Simulation summary

crystal & symmetry & case & method & result & lab value \\
\hline
Laves phase Cu$_3$Mg$_2$Si & - & - & r²SCAN & v$_F$ (rms) 8.48 10⁵ m/s; plasma energy along the a direction 4.58 eV; plasma energy along the b direction 4.58 eV; ħω_p,c 6.57 eV & - \\
In3Se4 & I-42m & (001) surface & r²SCAN+rVV10 & γ$_{surf}$ 0.21 J/m^2 & - \\
monoclinic Tb$_3$Ca$_2$Te$_6$ & C2/m & - & r²SCAN+rVV10 & volumetric mass density 6.11 g/cm^3; decomposition energy (negative if stable) 6 meV per atom; N(E$_F$) 0.26 per eV per atom & - \\
tetragonal ZrHf$_2$GeO$_8$ & I-42m & - & PBE0 & ε(0) 22.5 & - \\
orthorhombic GaZnPS & Pmm2 & - & r²SCAN with the gap of HSE06, with independent particles & imaginary part of the film's refractive index at 365 nm 0.27; thin-film refractive index (n) at λ = 365 nm 3.22 & - \\
monoclinic Zn$_2$HgSe$_3$ & Cc & - & DD-r²SCANH with spin-orbit coupling & excess of the smallest direct bandgap over the fundamental bandgap at the DD-r2SCANH level 0.00 eV & - \\
triclinic CrAg$_2$F$_8$ & P-1 & (110) facet & r²SCAN & γ$_{surf}$ 0.28 J/m^2 & - \\
HoFe2Al & R-3m & gap: HSE06, wavelength: 365, period: 100, width: 30, height: 150 & r²SCAN, with independent particles & thin-film refractive index (n) at λ = 365 nm 1.91; imaginary part of the film's refractive index at 365 nm 2.48 & - \\
Al4SiC4 & P63mc & temperature: 300, grain: 1 & r²SCAN & r2SCAN Boltzmann-transport lattice thermal conductivity κ$_l$ along the best-conducting direction at 300 K 32.26 W/(m K); r2SCAN-BTE orientationally averaged lattice thermal conductivity at 300 K in the isotopically pure limit 28.49 W/(m K); 4-phonon to total scattering rate ratio for heat-carrying modes (phonon BTE, r2SCAN, 300 K) 3.4 %; thermal-conductivity-weighted median phonon mean free path at 300 K from r2SCAN BTE calculations 47.2 nm; lattice contribution to the thermal conductivity along a at 300 K (Boltzmann transport, r2SCAN functional) 32.26 W/(m K); b-axis lattice thermal conductivity at 300 K from the Boltzmann transport equation with r2SCAN 32.26 W/(m K) & - \\
tetragonal Ga$_7$Cu$_2$Ru & P4/mnc & - & r²SCAN & net magnetization 0.00 μB per atom & - \\
orthorhombic CuYSi$_2$ & Cmcm & - & r²SCAN & volumetric mass density 5.15 g/cm^3; decomposition energy (negative if stable) 39 meV per atom; atomization energy per atom 4.97 eV/atom; N(E$_F$) 0.20 per eV per atom & - \\
orthorhombic Pd$_2$NiTe$_2$ & Ibam & - & linear response in r²SCAN & electron-phonon coupling constant λ (r2SCAN) 0.39 & - \\
beta-germanium diselenide & - & - & r²SCAN & ε$_{inf}$ 5.71 & - \\
CaRu2Ge2 & I4/mmm & - & r²SCAN & formation enthalpy -0.56 eV/atom & - \\
orthorhombic Rh$_2$TeO$_6$ & Pnnm & (110) facet & r²SCAN+U & E$_{vac}$ − E$_{VBM}$ 6.44 eV & - \\
β-silver selenide & - & - & r²SCAN & volumetric mass density 8.11 g/cm^3; decomposition energy (negative if stable) -60 meV per atom; atomization energy per atom 2.89 eV/atom; N(E$_F$) 0.02 per eV per atom & density = 8.24 g/cm³ (naumannite, calculated from X-ray cell), cohesive energy = 2.91 eV per atom (heats of formation) \\